{"formula": "CoGaGe", "sg": "F-43m", "xc": "SCAN", "V/N [A^3/atom]": 14}
{"formula": "rhombohedral Ga2GeO6Zn", "sg": "R3", "xc": "MN15-L", "harmonic mean of the directional hole effective masses [mₑ]": 1.865}
{"formula": "Cs2PdS2", "sg": "Immm", "xc": "DFT (PBEsol)", "bulk elastic modulus [GPa]": 35}
{"formula": "monoclinic Cu2GeMnSe3Te", "sg": "Cm", "xc": "vdW-DF", "magnetic moment per atom [μB per atom]": 0.6}
{"formula": "orthorhombic BCuPt2", "sg": "Imma", "xc": "DFT (PBEsol)", "bulk elastic modulus [GPa]": 200}
{"formula": "NbW4Mo", "sg": "C2/m", "case": "at 6 GPa", "xc": "AM05", "N(E) within ~0.2 eV of E_F [states/eV per atom]": 0.401}
{"formula": "MgRuCuSi", "sg": "F-43m", "xc": "SCAN", "N(E) within ~0.2 eV of E_F [states/eV per atom]": 0.392, "average electron speed at the Fermi level [10⁵ m/s]": 6.975}
{"formula": "cubic RhSbV", "sg": "F-43m", "xc": "r2SCAN+SOC", "N(E) within ~0.2 eV of E_F [states/eV per atom]": 0.690, "maximum spin magnetic moment on a single atom [μB]": 1.265, "max. abs. orbital moment on a single atom [μB]": 0.022}
{"formula": "tetragonal AgRuScY", "sg": "P4mm", "xc": "DFT (PBEsol)", "product of resistivity and electron mean free path, averaged over directions [10⁻¹⁶ Ω m²]": 12.46, "basal-plane resistivity scaling figure of merit (ρ_0λ) [10⁻¹⁶ Ω m²]": 15.50, "ρλ along the c-axis [10⁻¹⁶ Ω m²]": 8.947, "Hill-averaged Poisson ratio": 0.322, "longitudinal wave speed c_L in a polycrystal [km s⁻¹]": 4.594, "transverse wave speed c_T in a polycrystalline solid [km s⁻¹]": 2.352}
{"formula": "tetragonal F4PdZn", "sg": "I-4", "xc": "PET-OMat-S (machine-learned potential)", "arithmetic mean of the Voigt and Reuss shear moduli [GPa]": 5.00, "VRH Young's modulus [GPa]": 13.25, "elastic modulus C11 [GPa]": 42.40, "elastic modulus C12 [GPa]": -1.83, "elastic modulus C13 [GPa]": 13.59, "elastic modulus C33 [GPa]": 10.88}
{"formula": "rhombohedral Cu3Li", "sg": "R-3m", "xc": "r2SCAN meta-GGA", "N(E) within ~0.4 eV of E_F [states/eV per atom]": 0.275, "frequency of the highest optical mode at Γ in the computed cell [1/cm]": 434.9}
{"formula": "monoclinic Nb2Ta", "sg": "C2/m", "xc": "r2SCAN meta-GGA", "N(E) within ~0.2 eV of E_F [states/eV per atom]": 1.392, "average electron speed at the Fermi level [10⁵ m/s]": 4.799}